Simulation summary

Ca$_2$PtGe$_2$ (C2/m, monoclinic), neutral calcium vacancy (V$_{Ca}$) (11-fold site), 30-atom supercell by r2SCAN → density of states within about 0.4 eV of the Fermi level 0.441 states/eV per atom